{"compound": "cubic Pt", "space_group": "Fm-3m, cubic", "system": "I at a vacancy trap site", "method": "PBEsol on rescaled r²SCAN geometries", "remark": "not checked against measurements; run without spin, though r2SCAN would give the crystal moments; the small cell strains the interstitial, raising its energy", "base-10 logarithm of the number of vacancies per host atom needed to bind half of the iodine atoms at 100 °C": -87.7, "base-10 logarithm of the number of vacancies per host atom needed to bind half of the iodine atoms at 400 °C": -48.8, "base-10 logarithm of the number of vacancies per host atom needed to bind half of the iodine atoms at 800 °C": -30.8}